[PBEsol] BST50 [I4mm, tetragonal]: E_form = -3.24 eV/atom
[PBEsol] PbGe2Te3 [Immm, orthorhombic]: E_form = -0.15 eV/atom